Task: estimate the r²SCAN+rVV10 result for the InSb (110)/PrScO3 (100) interface.
Answer: work of interfacial separation 0.518 J/m², shortest nearest-neighbour distance across the interface 2.08 Å and dipole-induced potential shift at the interface 0.875 eV

Task: estimate the r²SCAN+rVV10 with HSE06 band edges result for P63/mmc C(0001) on P-4m2 AlInAs2(100) [zincblende (110)], fit 2 (remark: this method failed a lab check: a barrier's change between two metals on one substrate).
Answer: n-type Schottky barrier height 0.551 eV and p-type Schottky barrier height 0.847 eV

Q: What does r²SCAN+rVV10 with HSE06 band edges give for SrF2 (111) covered by BaMg2Sb2 (0001), fit 3?
A: The valence band offset ΔEv (positive if lower in SrF2) is 6.59 eV and the conduction band offset ΔEc (positive if lower in SrF2) is -1.31 eV.

Q: What does r²SCAN+rVV10 with HSE06 band edges give for a WSeTe/PtS2 heterobilayer?
A: The conduction band offset ΔEc (positive if lower in PtS2) is 0.986 eV.

Task: estimate the r²SCAN+rVV10 result for the LaRh2 (100)/SrHg (110) interface, fit 4.
Answer: work of interfacial separation 2.01 J/m², shortest nearest-neighbour distance across the interface 2.68 Å and contact potential 0.938 eV

Q: What does r²SCAN+rVV10 give for the YNiBi (110)/ZnSnSb2 (110) interface?
A: The work of interfacial separation is 1.80 J/m², the shortest nearest-neighbour distance across the interface is 2.57 Å and the dipole-induced potential shift at the interface is -0.599 eV.

Q: What does r²SCAN+rVV10 give for the HfSiO4 (101)/Cu3VSe4 (110) interface?
A: The work of interfacial separation is 0.858 J/m², the shortest nearest-neighbour distance across the interface is 1.96 Å and the dipole-induced potential shift at the interface is -0.242 eV.

Task: estimate the r²SCAN+rVV10 with HSE06 band edges result for BaNiO3 (11-20) covered by Tl2PtCl6 (100).
Answer: valence band offset ΔEv (positive if lower in BaNiO3) 0.401 eV and conduction band offset ΔEc (positive if lower in BaNiO3) -0.235 eV

Task: estimate the r²SCAN+rVV10 with HSE06 band edges result for a TiN (100)/Tl2PtCl6 (100) stack (remark: this method failed a lab check: a barrier's change between two metals on one substrate).
Answer: n-type Schottky barrier height 0.477 eV and p-type Schottky barrier height 2.08 eV

Task: estimate the r²SCAN+rVV10 result for the MgWO4 (010)/BaTiF6 (01-12) interface, fit 2.
Answer: work of interfacial separation 0.566 J/m², shortest nearest-neighbour distance across the interface 1.94 Å and dipole-induced potential shift at the interface 0.0874 eV

Task: estimate the r²SCAN+rVV10 with HSE06 band edges result for GaSb (110) covered by t-ZrO2 (100).
Answer: valence band offset ΔEv (positive if lower in GaSb) -3.95 eV and conduction band offset ΔEc (positive if lower in GaSb) 1.13 eV

Q: What does HSE06 with r²SCAN's spin-orbit shift give for a SnS/Mo0.5W0.5S2 heterobilayer?
A: The calculated band gap of Mo0.5W0.5S2 is 2.05 eV and the calculated band gap of SnS is 2.13 eV.

Q: What does r²SCAN+rVV10 with HSE06 band edges give for Cmc21 Si2N2O(010) on Fddd Ag2SO4(001), fit 2?
A: The valence band offset ΔEv (positive if lower in Ag2SO4) is -0.556 eV and the conduction band offset ΔEc (positive if lower in Ag2SO4) is 2.93 eV.

Task: estimate the r²SCAN+rVV10 with HSE06 band edges result for P4/nmm HfSiS(001) on P-4m2 AlInP2(001) [zincblende (100)] (remark: this method failed a lab check: a barrier's change between two metals on one substrate).
Answer: n-type Schottky barrier height 1.96 eV and p-type Schottky barrier height 0.225 eV

Q: What does r²SCAN+rVV10 with HSE06 band edges give for CaO (100) covered by InGaO3 (0001), fit 2?
A: The valence band offset ΔEv (positive if lower in CaO) is -1.73 eV and the conduction band offset ΔEc (positive if lower in CaO) is -3.75 eV.

Q: What does r²SCAN+rVV10 give for the Li3NbO4 (100)/CoAl2O4 (100) interface?
A: The work of interfacial separation is 1.16 J/m², the shortest nearest-neighbour distance across the interface is 1.79 Å and the dipole-induced potential shift at the interface is -0.291 eV.

Task: estimate the r²SCAN+rVV10 result for PtSeTe on PtSe2.
Answer: interfacial binding energy (Eb) 15.1 meV/Å^2, d_interlayer 3.58 Å and interface dipole (ID) -0.198 eV

Q: What does r²SCAN+rVV10 give for the NaYS2 (10-14)/Si (110) interface, fit 2?
A: The work of interfacial separation is 0.770 J/m², the shortest nearest-neighbour distance across the interface is 2.29 Å and the dipole-induced potential shift at the interface is -1.82 eV.

Task: estimate the HSE06 + SOC result for Si0.6875Ge0.3125/Si0.3125Ge0.6875 on Si0.5Ge0.5(001).
Answer: conduction band offset ΔEc (positive if lower in Si0.6875Ge0.3125) 0.305 eV, valence band offset ΔEv (positive if lower in Si0.3125Ge0.6875) -0.307 eV, calculated band gap of Si0.6875Ge0.3125 0.893 eV and calculated band gap of Si0.3125Ge0.6875 0.892 eV

Task: estimate the r²SCAN+rVV10 result for Pm-3m SrZrO3(100) on P41212 TeO2(101).
Answer: work of interfacial separation 1.28 J/m², shortest nearest-neighbour distance across the interface 2.00 Å and dipole-induced potential shift at the interface -0.644 eV

Q: What does r²SCAN+rVV10 with HSE06 band edges give for HfSiO4 (101) covered by CaBr2 (100), fit 2?
A: The valence band offset ΔEv (positive if lower in HfSiO4) is 2.05 eV and the conduction band offset ΔEc (positive if lower in HfSiO4) is 0.642 eV.

Q: What does r²SCAN+rVV10 give for the PtCoO2 (01-12)/InGaO3 (11-20) interface (remark: this method failed a lab check: work of separation)?
A: The work of interfacial separation is 1.35 J/m².

Q: What does r²SCAN+rVV10 give for the LiO (0001)/CuInO2 (11-20) interface?
A: The work of interfacial separation is 1.28 J/m², the shortest nearest-neighbour distance across the interface is 1.80 Å and the dipole-induced potential shift at the interface is -1.98 eV.

Task: estimate the r²SCAN+rVV10 result for the TiSe2 (0001)/CuSbS2 (001) interface (remark: this method failed a lab check: work of separation).
Answer: work of interfacial separation 0.331 J/m²